AgPd$_{4}$Pt$_{4}$Zn (C2/m, no. 12) / r²SCAN / average DOS within approximately ±0.4 eV of the Fermi level 1.132 states/eV per atom / maximum zone-centre vibrational frequency of the computational cell 211.5 1/cm / mixing energy relative to Pt$_{2}$Pd$_{2}$Zn and Pt$_{2}$Pd$_{2}$Ag in the Immm structure 1.999 meV atom⁻¹
AgAu$_{4}$Cu$_{3}$Sc$_{4}$ (I4mm, no. 107) / r²SCAN / average DOS within approximately ±0.4 eV of the Fermi level 0.339 states/eV per atom / maximum zone-centre vibrational frequency of the computational cell 255.0 1/cm / mixing energy relative to ScAuAg and ScAuCu in the P4/mmm structure 9.222 meV atom⁻¹